compound, space group, functional, result
NaAg2AlF6, No. 225, DFT-r2SCAN, net spin moment 0.0 μB per atom
K2NaAuO2, No. 72, DFT-r2SCAN, V/N 18 Å^3/atom